Simulation summary

4H-carborundum, Al–C complex (Al_{Si}–C_{i}), 4H, Q = +1, Si–C bonds of 1.89–1.90 Å (4 bonds) at the Si site and 1.89 Å (4 bonds) at the C site by r2SCAN (remark: such values missed their lab check) -> initial-state C 1s core-level shift (CLS) in binding energy vs. pristine bulk, mean over 2 atoms 3.3 Å from the defect centre 0.64 eV, ΔEB(C 1s) w.r.t. perfect bulk (initial-state approx., 1 atom, 4.0 Å from defect center) 0.61 eV